rev-vdW-DF2 predicts that CH2NC(CH3)NC/Ru(0001) has a shortest C–Ru bond length between adsorbate and surface of 2.00 angstrom, a shortest N–Ru bond length between adsorbate and surface of 2.03 angstrom, a r_max(C–N), adsorbate-internal bonds of 1.43 angstrom and an internal C-C bond length of the adsorbate of 1.49 angstrom.